Rb6PdGe4Cl24 in Cm, (010) surface by r²SCAN+rVV10 → surface energy σ 0.20 J m-2
(112)-oriented CdZn2As2 surface in I4_1/acd, tetragonal by DFT (r2SCAN) → surface energy σ 0.37 J m-2
GeSiB5 in C2, (201) surface by r²SCAN+rVV10 → surface energy σ 2.43 J m-2
KTlGa2Te3 in C2/m, (001) surface by r²SCAN+rVV10 → surface energy σ 0.29 J m-2
(100)-oriented YSbSe3 surface in Pnma, orthorhombic by DFT (r2SCAN) → surface energy σ 0.21 J m-2
(001)-oriented CaSi4(CN2)3N4 surface in P2, monoclinic by DFT (r2SCAN) → surface energy σ 0.51 J m-2
(0001)-oriented NaLi2Ga9Sn3P12 surface in P3m1, trigonal by r²SCAN+rVV10 (remark: may be polar) → surface energy σ 0.86 J m-2
KVCl6 in C2/c, (10-1) surface by r²SCAN+rVV10 → surface energy σ 0.16 J m-2